Calculations on the reaction MoO2Cl2 → MoO2Cl* + Cl* at a full inhibitor layer of 3-hexyne (bound by hexyne → C6H9* + ½ H2; 2.8 per nm²), less one molecule per cell, on clean TiN(100) (at a gas pressure of 10 Pa, in a 1.78 nm² simulation cell) with transition-state theory on r2SCAN+rVV10 (remark: not checked against measurements; its electronic state is in doubt; with estimated vibrations) yield a Arrhenius activation energy of the reaction from the adsorbed state (400 °C) of 0.75 eV, a log10 of the prefactor of the reaction from the adsorbed state in s⁻¹ (400 °C) of 13.2, a log10 of the rate constant of the reaction from the adsorbed state in s⁻¹ (400 °C) of 7.6 and a log10 of the forward rate per site in s⁻¹, ignoring the reverse reaction (400 °C) of 4.2.
With transition-state theory on r2SCAN+rVV10, we obtain for the reaction SiH3Me → SiH2Me* + H* (opening one of the surface's Si-Si bonds; SiH3Me = methylsilane) on Si(100)-(2×1) with two H per dimer, one on each dimer atom (at a gas pressure of 10 Pa, in a 1.18 nm² simulation cell) (remark: this method missed its lab check on sticking probabilities) a Arrhenius activation energy of the reaction from the adsorbed state (250 °C) of 2.24 eV, a log10 of the prefactor of the reaction from the adsorbed state in s⁻¹ (250 °C) of 12.9, a log10 of the rate constant of the reaction from the adsorbed state in s⁻¹ (250 °C) of -8.6, a log10 of the reverse rate constant in s⁻¹ (250 °C) of -8.3 and a log10 of the reaction probability per collision (250 °C) of -22.4.